DFT results

Formula & Symmetry & Theory & Result \\
\hline
Zr$_{3}$Sn$_{2}$Se$_{8}$ & #12 & r2SCAN+rVV10 & Sn-site V$_{zz}$ 8.23 ×10²¹ V/m²; EFG asymmetry parameter η at the Sn site 0.41 \\
KFeCrS$_{3}$ & #11 & r2SCAN meta-GGA & K-site V$_{zz}$ -1.57 ×10²¹ V/m²; EFG asymmetry parameter η at the K site 0.52; size of the K NMR quadrupolar coupling C$_{Q}$ 2.28 MHz; highest zero-field quadrupole resonance frequency of the K nuclei 1.19 MHz; Fe-site V$_{zz}$ -3.02 ×10²¹ V/m²; EFG asymmetry parameter η at the Fe site 0.12 \\
AgMnPdO$_{4}$ & #74 & r2SCAN+U & Ag-site V$_{zz}$ -0.99 ×10²¹ V/m²; EFG asymmetry parameter η at the Ag site 0.86; Mn-site V$_{zz}$ -4.26 ×10²¹ V/m²; EFG asymmetry parameter η at the Mn site 0.79; size of the Mn NMR quadrupolar coupling C$_{Q}$ 34.0 MHz; highest zero-field quadrupole resonance frequency of the Mn nuclei 9.31 MHz \\
ordered K$_{0.5}$Na$_{1.5}$TlI$_{3}$ & #12 & r2SCAN+rVV10 & K-site V$_{zz}$ -0.54 ×10²¹ V/m²; EFG asymmetry parameter η at the K site 0.04; size of the K NMR quadrupolar coupling C$_{Q}$ 0.790 MHz; highest zero-field quadrupole resonance frequency of the K nuclei 0.395 MHz; Tl-site V$_{zz}$ -2.87 ×10²¹ V/m²; EFG asymmetry parameter η at the Tl site 0.07 \\